First-principles data

* orthorhombic HfSiC2(010) [Pmc2_1], slab thickness = 18.6 Å: revTPSS electron affinity 3.30 eV
* tetragonal Cs2MnF2Cl4 [I4/mmm], neutral F vacancy defect, 36 atoms per supercell: r2SCAN net spin moment of the cell 13 μB, largest spin moment on one atom 3.470 μB
* cubic MnCo4In [F-43m], neutral In vacancy defect, 24 atoms per supercell: PBEsol+DMFT largest lasting moment of a d shell in the paramagnet 3.787 μB, largest instantaneous moment of a d shell 3.902 μB
* orthorhombic Rb3AuSn4(100) [Pmmn], slab thickness = 17.7 Å: N12 electron affinity 2.41 eV
* monoclinic ordered In0.25Ga0.75Se [P2/m]: r2SCAN+D4 calculated smallest direct gap 1.254 eV
* YAg4Al8 [C2/m], neutral Al vacancy (14-fold site), 26-atom cell, from the pure elements: PBEsol formation energy 0.62 eV
* orthorhombic EuSeO3Cl [Pnma], Ga on the Se site, 1-in-4 replacement: r2SCAN net spin moment of the cell 23 μB
* tetragonal RuNi8 [I4/mmm]: HSEsol calculated band gap 0.00 eV